DFT results

crystal; system; theory; remark; peak cross-section of the O K-edge absorption (1st of 3 peaks) [Mb]; peak cross-section of the O K-edge absorption (2nd of 3 peaks) [Mb]; peak cross-section of the O K-edge absorption (3rd of 3 peaks) [Mb]
a-InGaZnO₄ obtained at a quenching rate of 270 K ps⁻¹; "O atom (neighbours Ga at 1.93 Å (which has 4 O), Ga at 2.00 Å (6 O), In at 2.23 Å (5 O), In at 2.55 Å (5 O); 2.48 Å from the defect) at an O vacancy (charge 0; the missing O was bonded to 1 In, 1 Ga and 2 Zn; nearest metals Zn at 1.8 Å, Ga at 1.9 Å, In at 2.0 Å, Zn at 2.5 Å and Zn at 3.7 Å), smeared by 1 eV, energy axis anchored to the peak position measured for ZnO"; LAK with a full core hole on r2SCAN geometries; "not checked against measurements; a learned potential made the glass"; 0.68; 0.81; 0.73